Simulation summary

Within r2SCAN+D3(BJ), Hf₃S₅Te (space group P3m1, trigonal) (+4.5% shear deformation between [112̄0] and [0001]) is found to have a density of states N(E) averaged over approximately EF ± 0.2 eV of 0.186 states/eV per atom, an E_strain of 1.476 meV per atom and a shear stress τ of 0.438 GPa.
PbGaIO₆ (space group P312, trigonal) was studied in r2SCAN meta-GGA, where its E_form equals -1.17 eV per atom.
Within r2SCAN meta-GGA, a sheet of cadmium bromide (CdBr₂) is found to have a nearest-neighbor distance averaged over all atoms of 2.798 Å, a height difference Δz between the highest and lowest atoms of 3.129 Å, a lattice parameter a of 4.018 Å and an average Br-site bond length (3 nearest neighbors) of 2.798 Å.
Within MACE-MPA-0+D3(BJ) (machine-learned potential), Ca3SiN3 (space group R-3) is found to have a volume per atom of 14.7 Å³/atom.
Within HSE03, zirconium indium nitride (Zr₃InN) (space group Pm3̄m, cubic) (uniaxially strained by -3% along [001]) is found to have a calculated bandgap of 0.00 eV.
Within HSE06 hybrid DFT, intermetallic Ti₄Co₃IrBi₄ (space group P4̄3m, cubic) is found to have a calculated bandgap of 0.88 eV.
ZnHg₃S₂Te₂ (space group P3m1, trigonal) (constrained to the Cd₃ZnS₂Te₂ lattice) was studied in PBE0 (remark: doubtful: the run may have ended in a false, metastable or unconverged electronic or spin state), where its calculated minimum vertical band gap equals 0.562 eV.
CO₂ (space group Pnma, orthorhombic) was studied in rev-vdW-DF2, where its calculated minimum vertical band gap equals 6.495 eV.
Within DFT (PBEsol), palladium lead arsenide (Pd₅PbAs) (space group P4/mmm, tetragonal) is found to have a volume per atom of 16.4 Å³/atom.
Within r2SCAN meta-GGA, magnesium molybdenum nitride (Mg₃MoN₄) (space group Pmn2₁, orthorhombic) (+0.75% (010) biaxial strain) is found to have a volume per atom of 12.9 Å³/atom.
Within DFT-LDA, ScTaS4 (space group P2/m) (+2.4% biaxial strain in the (100) plane) is found to have a volume per atom of 20.0 Å³/atom.
Within HSE06+D3, C₁₆H₂₈CuN₂O₂ (space group C2/c, monoclinic) (-0.75% (100) biaxial strain) (remark: doubtful) is found to have a directional harmonic mean hole mass ⟨1/mh*⟩⁻¹ of 5.393 m0.
Cu₂MgSiTe₄ (space group Amm2, orthorhombic) was studied in SevenNet-l3i5 (machine-learned potential), where its wavenumber of the lowest-lying optical phonon at the Brillouin zone centre (negative if imaginary) equals 28.56 cm⁻¹.
Within HSE06 hybrid DFT, iron germanide (FeGe₂) (space group C2/m, monoclinic) is found to have a magnetic moment per atom of 0.41 μB/atom.
Within PET-OMat-S (machine-learned potential), Au2CdGeS3Se (space group Cm) is found to have a wavenumber of the lowest-lying optical phonon at the Brillouin zone centre (negative if imaginary) of 32.95 cm⁻¹.
FeMnLa₃Sb₃O₁₄ (space group R3̄m, rhombohedral) was studied in MS-PBEl, where its calculated bandgap equals 0.00 eV.
V2Pt2Se5Te3 (space group P3m1) (no spin) was studied in DFT-LDA (remark: doubtful: it includes the strain energy of another functional's geometry), where its energy relative to the solution obtained from ferromagnetic initial spins equals 75.57 meV per V atom.
Within DFT (PBEsol), ZnSiO₃ (space group R32, rhombohedral) (-1.5% (0001) biaxial strain) (remark: doubtful) is found to have a directional harmonic mean hole mass ⟨1/mh*⟩⁻¹ of 1.261 m0.
magnesium tin lead selenide (MgSn₃PbSe₅) (space group Cm, monoclinic) was studied in optPBE-vdW, where its volume per atom equals 27.6 Å³/atom.
Within HSE06 hybrid DFT, CdB2O3F2 (space group P31m) is found to have a calculated bandgap of 4.84 eV.
Within r2SCAN+D3(BJ), C₄HN₅ (space group P2₁/c, monoclinic) (+1.5% axial strain along [100] at fixed cross-section) is found to have a nearest-neighbor distance averaged over all atoms of 1.196 Å, a shortest H–neighbor distance in the first coordination shell of 1.022 Å and a longest H bond length in the first coordination shell of 1.022 Å.
Zr₂Hf₂S₇Se (space group P3m1, trigonal) (uniaxially strained by +2% along [0001]) was studied in rev-vdW-DF2, where its directional harmonic mean hole mass ⟨1/mh*⟩⁻¹ equals 0.295 m0, its E_strain equals 0.809 meV per atom and its σ (uniaxial, tension positive) equals 0.668 GPa.
Within SevenNet-0 (machine-learned potential), ZrBiLaBaO₆ (space group R3, rhombohedral) is found to have a B0 of 73 GPa.
C4N5Se3 (space group P-1) was studied in r2SCAN+D3(BJ), where its density equals 3.368 g/cm3, its nearest-neighbor distance averaged over all atoms equals 1.475 Å, its lattice parameter a equals 4.272 Å, its length of lattice vector b equals 8.583 Å, its cell length c equals 10.14 Å and its average Se-site bond length (2 nearest neighbors) equals 1.819 Å.
Within r2SCAN meta-GGA, intermetallic RuWPtAl (space group F4̄3m, cubic) is found to have a density of states N(E) averaged over approximately EF ± 0.2 eV of 1.030 states/eV per atom and a mean magnitude of the group velocity on the Fermi surface of 2.318 10⁵ m/s.
Hf₂CAs (space group P6₃/mmc, hexagonal) was studied in optPBE-vdW, where its density of states N(E) averaged over approximately EF ± 0.2 eV equals 0.517 states/eV per atom.
AlIn₄P₂Sb₃ (space group C2, monoclinic) (+1.8% shear deformation between [001] and [010]) was studied in r2SCAN meta-GGA, where its nearest-neighbor distance averaged over all atoms equals 2.568 Å, its shortest In–neighbor distance in the first coordination shell equals 2.571 Å and its longest In bond length in the first coordination shell equals 2.827 Å.
orthorhombic SnTi₃ (P = 8 GPa) was studied in optB86b-vdW, where its calculated bandgap equals 0.00 eV.
Within r2SCAN meta-GGA, intermetallic Y₃In₄Al₂ (space group C2/m, monoclinic) is found to have a density of states N(E) averaged over approximately EF ± 0.2 eV of 0.336 states/eV per atom.
Within r2SCAN meta-GGA, holmium iron boride (HoFe₃B₂) (space group P6/mmm, hexagonal) (remark: doubtful) is found to have a volume per atom of 11.3 Å³/atom.
Within DFT-LDA, intermetallic Fe₃Pt₂Pd (space group P4/mmm, tetragonal) (two-up, one-down spin sequence) is found to have a density of states N(E) averaged over approximately EF ± 0.4 eV of 1.322 states/eV per atom, a spin polarization near the Fermi level of -8.71 %, a largest local magnetic moment (spin contribution) of 2.728 μB and a relative energy ΔE (FM start = 0) of 147.7 meV per Fe atom.
Within r2SCAN meta-GGA, barium tungsten nitride (Ba₃W₂N₆) (space group I4/mmm, tetragonal) is found to have a density of 7.813 g/cm3, a nearest-neighbor distance averaged over all atoms of 2.179 Å, a lattice parameter a of 4.029 Å, a cell length c of 22.62 Å and an average distance from the Ba site to the atoms in its nearest-neighbour shell of 2.845 Å.